Simulation summary

## quartz (SiO2) in P3_221, complex of an oxygen vacancy and a hydrogen interstitial defect, net spin 0 μB at charge +1 and 1 μB at charge 0
HSE06 + one-dimensional multiphonon theory results
remark: one charge is never the lowest (negative U); one vibration describes it poorly; from an extrapolated curve; such values missed their lab check badly, and real capture can be far faster
direct non-radiative multiphonon capture cross-section for electrons at 150 K, defect initially in charge state +1: 1.6e-14 cm²